We ran HSE on a defect pair of a C-site vacancy and an interstitial H atom in 3C-SiC (3C polytype, charge 0, spin 1/2, about C2v symmetry, nucleus: C with 4 Si at 1.88 to 1.89 Å, 4.7 Å from the atom with the most spin, mean of 2 alike) and found that its smallest-magnitude principal value of the ¹³C hyperfine tensor is 6.69 MHz, its principal ¹³C hyperfine coupling constant of intermediate magnitude is 6.73 MHz, its ¹³C hyperfine tensor eigenvalue with the largest absolute value is 10.4 MHz and its core spin-polarisation contribution to the ¹³C Fermi contact term is -1.18 MHz.